Computed values

1. amorphous InGaZnO₄ generated with a cooling rate of 270 K/ps, 12 O atoms (those within 4 Å of the defect) at an O vacancy (charge +2; the missing O was bonded to 1 In, 1 Ga and 2 Zn; nearest metals In at 2.4 Å, Zn at 2.4 Å, Ga at 2.6 Å, Zn at 3.0 Å and Zn at 3.2 Å): r2SCAN (remark: not checked against measurements; a learned potential made the glass; without the cell's charged background, about 0.2 eV higher per unit of positive charge) initial-state contribution to the mean oxygen 1s binding-energy shift from the same atoms in the absence of the defect 0.08 eV